Simulation summary

1. AlCoIrHf(110) (F-43m, No. 216), 6.5 Å film: HISS (remark: doubtful) electron work function 4.27 eV